Simulation summary

MgZn4Se5 (space group I-4) (temperature: 600, bands: hse06, carriers: electrons, doping: 19) was studied in strained cells' levels (r2SCAN, without spin-orbit coupling), where its CBM deformation potential E_def equals 5.6 eV.

Within hybrid DFT (HSE06), MgCd2ZnSe4 (space group I-4) (temperature: 300) is found to have a BTE-calculated κ_latt in the direction of easiest heat flow at 300 K (DFT-HSE06) of 6.27 W/m·K, an average lattice thermal conductivity without isotope scattering at 300 K from the Boltzmann transport equation using HSE06 of 6.21 W/m·K, a 4-phonon scattering normalised by total scattering for heat-transporting modes at 300 K (phonon Boltzmann equation, HSE06 hybrid DFT) of 16.0 %, a phonon mean free path at 50% cumulative lattice thermal conductivity at 300 K (BTE, HSE06) of 152.7 nm, a phonon thermal conductivity along a at 300 K from the BTE with HSE06 force constants of 6.27 W/m·K and a lattice thermal conductivity along the b axis at 300 K from the Boltzmann transport equation with HSE06 of 6.27 W/m·K.

MgGeP2 (space group I-42d) was studied in r2SCAN, Reuss's bound at 300 K, where its Reuss bulk modulus K_R at 300 K (r2SCAN) equals 69.2 GPa.

Within r2SCAN+U, CaAu2O4 (space group I41/a) is found to have a bulk elastic modulus of 114 GPa.

ReTe2 (rhenium ditelluride) (space group P-1) was studied in DFT (r2SCAN), where its electron-phonon coupling strength calculated with r2SCAN for 0.1 added electrons per atom equals 1.19, its Allen-Dynes logarithmic average frequency ω_ln for n-type doping of 0.1 carriers per atom, calculated with r2SCAN equals 8.3 meV, its r2SCAN superconducting transition temperature from anisotropic theory with 0.1 added electrons per atom equals 9.8 K and its SC transition temperature (r2SCAN, electron-doped, 0.1 e⁻/atom) equals 8.8 K.

TlY2CuSe4 (space group Cmcm) was studied in hybrid DFT (HSE06), where its theoretical band-gap energy equals 1.6 eV.

Within hybrid DFT (HSE06), rhombohedral aluminum carbide (space group R-3m) is found to have a theoretical band-gap energy of 2.1 eV. In the lab, it shows a band gap of 2.0 eV (approximate value).

orthorhombic dicalcium germanide was studied in r2SCAN, without spin-orbit coupling, averaged at 300 K, over all directions, where its average hole effective mass equals 0.47 m₀.